Calculated properties

MACE-MPA-0 (machine-learned potential) gives Ba2 Pd1 Se1 (space group R-3m) an elastic constant C44 of 18.06 GPa, a Poisson's ratio (Hill average) of 0.281, a longitudinal speed of sound in a polycrystal of 3.214 km/s, a transverse speed of sound in a polycrystal of 1.775 km/s and an elastic Debye temperature of 177.7 K.